Computed values

- (100) Al1 Au4 Ti3 surface [I4/mmm, No. 139], 4.4 Å film: HSE calculated energy gap 0.00 eV
- Ba2RhNi2 [R-3m], (10-10) surface, 3.7 Å film: HISS calculated energy gap 0.00 eV
- (100) Au6 Mg1 Pd1 surface [I4/mmm, No. 139], 10.0 Å film: GGA-PBEsol calculated energy gap 0.00 eV
- (001) I1 Pd1 Te1 surface [P4<sub>2</sub>/mmc, No. 131], 8.4 Å film: HSE12 calculated energy gap 0.00 eV
- (101) B2 Co1 Fe2 surface [P4/mbm, No. 127], 5.0 Å film: HSE calculated energy gap 0.00 eV
- (101) Mg1 Ni2 Sc3 surface [P4/mmm, No. 123], 9.1 Å film: HSE calculated energy gap 0.00 eV
- As2 O8 Sc1 V1 [C2/m, No. 12]: GGA-PBEsol calculated energy gap 0.00 eV
- Bi1 Br1 Po1 [P3m1, No. 156], freestanding sheet, 2 layers: r2SCAN+D3(BJ) calculated energy gap 0.63 eV
- RuNi3Cu2 [P3m1]: HSE calculated energy gap 0.00 eV
- magnesium orthogermanate [Fd-3m, No. 227]: HSE calculated energy gap 5.15 eV [expt.: Mg2GeO4 (spinel, Fd-3m): optical gap 5.1 eV (film, spectroscopic ellipsometry)]
- (11-20) Mg1 Rh4 Sb2 Y1 surface [R-3m, No. 166], 11.1 Å film: GGA-PBEsol calculated energy gap 0.00 eV
- (100) Ga4 Y1 surface [Imma, No. 74], 8.8 Å film: rMS-RPBEl calculated energy gap 0.00 eV